interstitial H at the (100) twin boundary in monoclinic HfO2, charge +1, one solute atom per 1.10 nm² by DFT-PBEsol (remark: not checked against measurements; no finite-size charge correction) => E$_{seg}$ at the most stable site, relative to a bulk HfO$_2$ interstitial site (negative = bound) -0.02 eV